[ZrCl(OH)₄(H₂O)]⁻ dissolved in water, singlet state, distorted octahedral geometry
functional: ωB97M-V/SMD//B3LYP-D4 with no outer waters
zirconium–chlorine Wiberg bond order (WBO): 0.47
Zr–OH Wiberg bond index (min): 0.73
maximum zirconium–hydroxide bond order (Wiberg): 0.83
zirconium–water Wiberg bond order (WBO): 0.24